According to GGA-PBEsol, BaSr<sub>2</sub>Al<sub>2</sub>MoO<sub>9</sub> in No. 164 has a Debye temperature Θ<sub>D</sub> from the average sound velocity of 603.1 K.
According to GGA-PBEsol, Zn3Hg3SeTe5 in Pmm2 has a lowest Γ-point phonon frequency excluding acoustic modes (imaginary reported as negative) of 17.25 cm⁻¹, an average lattice thermal conductivity at room temperature of 1.276 W/m·K and an isotopically pure lattice thermal conductivity κ<sub>pure</sub> at room temperature, averaged over x, y and z of 1.289 W/m·K.
At the GGA-PBEsol level, EuSn<sub>2</sub> in No. 164 shows a lattice parameter along the a axis of 4.599 Å, a lattice parameter c of 4.800 Å, a theoretical density of 7.355 g/cm^3, a nearest-neighbor distance averaged over all atoms of 3.009 Å and a mean separation ⟨d⟩ between europium and its 6 closest neighbors of 3.212 Å.
At the GGA-PBEsol level, K2Li4AsSb in Pmm2 shows a lowest Γ-point phonon frequency excluding acoustic modes (imaginary reported as negative) of 66.82 cm⁻¹.
At the GGA-PBEsol level, K2Li4LaAcAs4 in C2/m (+1% biaxial strain in the (001) plane) (remark: without LO-TO splitting) shows a highest phonon wavenumber at q = 0 (without LO–TO splitting) of 386 cm⁻¹.
At the LDA level, Cu<sub>10</sub>InSn in No. 12 (remark: doubtful: it includes the strain energy of another functional's geometry) shows a ΔE<sub>f</sub> of 0.02 eV/atom.
According to RS-DDH, CaBiAsO<sub>6</sub> in No. 149 (+1% biaxial strain parallel to (11-20)) has a calculated minimum direct band gap of 4.110 eV.
According to r2SCAN+rVV10, PdNiSi in No. 129 has a DOS near E<sub>F</sub> (about ±0.2 eV) of 0.130 states/eV per atom.